Simulation summary

At the DFT-LDA level, orthorhombic TaNbO4 (Cmmm) shows an energy of formation of -3.11 eV per atom.
According to PET-OMat-S (machine-learned potential), tetragonal Mg2BiSbN4 (I-4m2) has an energy of formation of 0.06 eV per atom.
At the DFT (PBEsol) level, tetragonal Ga3AlSb4 (P-4m2) shows an energy of formation of -0.12 eV per atom.
According to PET-OMat-S (machine-learned potential), tetragonal InGaAl2Sb4 (P-4m2) has an energy of formation of -0.13 eV per atom.